Computed values

We ran r2SCAN meta-GGA on Sc2Os5B4 (Pbam) and found that its absorption cross section per particle volume (C_abs/V) for a small sphere immersed in water, 400 to 700 nm is 5.7 μm²/μm³ and its absorption cross section per particle volume (C_abs/V) for a small sphere immersed in water, 700 to 1350 nm is 1.8 μm²/μm³.

When NaCoF4 (No. 14) is calculated with r2SCAN+U, the energy above the ground-state hull is 0.0 meV/atom and the density is 3.50 g/cm³.

We ran r2SCAN meta-GGA on the Mössbauer hyperfine parameters of 99Ru in RuPSe (No. 14) and found that its Ru Mössbauer shift δ (w.r.t. Ru metal) is -0.34 mm/s, its Ru quadrupole coupling constant is -0.68 mm/s, its electric field gradient Vzz at Ru is -8.82 ×10²¹ V/m² and its (Vxx − Vyy)/Vzz at the Ru site is 0.23.

We ran r2SCAN meta-GGA on Ta4RhPt3 (No. 12) and found that its volume per atom is 16.0 Å³ per atom.

When Ba5Pd2Sb (I4/mcm) is calculated with r2SCAN meta-GGA, the Pd–Pd nearest-neighbor distance is 3.02 angstrom, the Ba–Pd nearest-neighbor distance is 3.34 angstrom and the Ba–Sb nearest-neighbor distance is 3.70 angstrom.

We ran r2SCAN meta-GGA on La2RuPt3Ga4 (No. 115) and found that its number of 5d electrons per lanthanum atom in filled states is 2.0, its La 5d-band center vs. EF (occupied states) is -2.82 eV, its number of 4f electrons per lanthanum atom in filled states is 0.2, its La 4f-band center vs. EF (occupied states) is -1.95 eV, its number of 4d electrons per ruthenium atom in filled states is 7.5 and its Ru 4d-band center vs. EF (occupied states) is -1.87 eV.

We ran r2SCAN+rVV10 on GeSb4Se4 (P-3m1) and found that its mean Bader charge on germanium atoms is 0.71 e, its mean Bader charge on antimony atoms is 0.51 e and its mean Bader charge on selenium atoms is -0.68 e.

We ran r2SCAN meta-GGA on MgZn2Ga2 (I4/mmm) and found that its ρ × λ (worst axis) is 20.3 ×10⁻¹⁶ Ω m².

We ran r2SCAN meta-GGA on PrNi4B (No. 191) and found that its absorption cross section per particle volume (C_abs/V) for a small sphere immersed in water, 400 to 700 nm is 15 μm²/μm³ and its absorption cross section per particle volume (C_abs/V) for a small sphere immersed in water, 700 to 1350 nm is 4.3 μm²/μm³.

We ran r2SCAN meta-GGA on HfTi3As2P2 (P3m1) and found that its bare conduction-electron plasma energy Ep is 2.64 eV, its minimum principal-axis bare plasma energy ħω_p,min is 2.01 eV, its lowest-energy plasmon is 19.63 eV, its solar-weighted absorptance of an optically thick sample is 47 %, its visible light transmission (VLT) through a 10 nm film is 27 % and its spectral width of the hyperbolic regime is 0.00 eV.

When CaAg3Zn2 (No. 194) is calculated with r2SCAN meta-GGA, the bare conduction-electron plasma energy Ep is 6.47 eV, the minimum principal-axis bare plasma energy ħω_p,min is 5.66 eV, the lowest-energy plasmon is 3.02 eV, the width of the transparent region above the plasmon frequency is 0.00 eV, the −ε′/ε″ (633 nm) is 1.3 and the solar-weighted absorptance of an optically thick sample is 20 %.

We ran r2SCAN meta-GGA on Mg3Ir2In (No. 65) and found that its electric field gradient Vzz at In is 11.4 ×10²¹ V/m², its (Vxx − Vyy)/Vzz at the In site is 0.38, its absolute value of the nuclear quadrupole coupling constant of indium is 213 MHz and its max. NQR freq. (In) is 35.0 MHz.

We ran r2SCAN meta-GGA on Co2PdPt6 (C2/m) and found that its DOS at the Fermi level (SOC included) is 0.92 per eV per atom.

When Li2CaCeF8 (No. 82) is calculated with r2SCAN meta-GGA, the enthalpy of formation is -3.81 eV atom⁻¹.

We ran r2SCAN meta-GGA on LaCu2Si2 (No. 139) and found that its mean Bader atomic volume of lanthanum is 20.5 Å3, its mean Bader atomic volume of copper is 14.3 Å3 and its mean Bader atomic volume of silicon is 18.0 Å3.

We ran r2SCAN meta-GGA on HfCo3Si2 (P6/mmm) and found that its Co–Si nearest-neighbor distance is 2.27 angstrom and its Hf–Si nearest-neighbor distance is 2.85 angstrom.

We ran r2SCAN meta-GGA on Sr2Ti2As2OF2 (No. 139) and found that its electric field gradient Vzz at Sr is 1.15 ×10²¹ V/m², its (Vxx − Vyy)/Vzz at the Sr site is 0.01, its absolute value of the nuclear quadrupole coupling constant of strontium is 8.49 MHz, its max. NQR freq. (Sr) is 1.41 MHz, its electric field gradient Vzz at Ti is 6.32 ×10²¹ V/m² and its (Vxx − Vyy)/Vzz at the Ti site is 0.05.

We ran r2SCAN meta-GGA on CaCuMg14O16 (No. 123) and found that its volume per atom is 9.6 Å³ per atom.

We ran r2SCAN+rVV10 shifted to the HSE06 gap on CsNa2InBr6 (No. 146) and found that its photon energy hν at the 1 per micron onset of direct absorption is 3.82 eV, its theoretical absorption threshold measured from the band-gap energy is 0.06 eV, its photon energy hν at the 10 per micron onset of direct absorption is 4.13 eV, its direct absorption coefficient at 589 nm is 0.00 per μm and its photovoltaic efficiency limit of a 0.5 μm film from direct optical transitions is 0.2 %.

We ran r2SCAN meta-GGA on Ba2Sr6IrPd (No. 225) and found that its DOS at EF is 0.66 per eV per atom.

When La6Mg5In (Cmmm) is calculated with r2SCAN meta-GGA, the number of 5p electrons per indium atom in filled states is 2.3 and the In 5p-band center vs. EF (occupied states) is -1.37 eV.

When C24H22Cl2CoN6O2 (No. 2) is calculated with r2SCAN+rVV10, the DOS effective mass md* of the conduction band is 8.7 m_0, the effective DOS Nc (T = 300 K) is 6.5e+20 cm⁻³, the energy offset of the next same-spin conduction band is 0.48 eV, the energy separation to the opposite-spin conduction band minimum is 0.53 eV, the DOS effective mass m*_DOS (holes) is 13 m_0 and the effective density of states for holes at T = 300 K is 1.2e+21 cm⁻³.

We ran r2SCAN meta-GGA on Ca2PF (No. 59) and found that its second-order elastic constant C44 is 34.9 GPa, its second-order elastic constant C55 is 34.1 GPa and its second-order elastic constant C66 is 34.4 GPa.

We ran r2SCAN meta-GGA on Cu2IrGa (No. 123) and found that its DOS at the Fermi level (SOC included) is 0.25 per eV per atom.